Simulation summary

Na2In2SeS3 (C2, no. 5) by r²SCAN+rVV10 → mean electron effective mass 0.29 m_e
Ti2Ni3Si (P63/mmc) by r2SCAN → field gradient Vzz (Ti) -2.46 ×10²¹ V/m², field gradient's asymmetry (Ti) 0.00, quadrupole coupling size (Ti) 14.7 MHz, highest NQR line (Ti) 3.15 MHz, field gradient Vzz (Ni) 0.20 ×10²¹ V/m², field gradient's asymmetry (Ni) 0.36
Ag2CdGeTe2Se2 (C2, no. 5) by r²SCAN+rVV10 → mean Bader charge (Ag) 0.23 e, mean Bader charge (Cd) 0.71 e, mean Bader charge (Ge) 0.75 e, mean Bader charge (Te) -0.33 e, mean Bader charge (Se) -0.63 e
LaRh5Si2 (Immm, no. 71) by r2SCAN → formation energy -0.84 eV/atom